| Crystal | Space group | System | Method | Remark | Energy relative to the Cm order with 29% unlike pairs [meV/atom] |
|---|---|---|---|---|---|
| Sc₂InGaO₆ (scandium indium gallium oxide) | P1, triclinic | P1 ordering, 50% unlike pairs | vdW-DF-cx | doubtful: it includes the strain energy of another functional's geometry | -1.329 |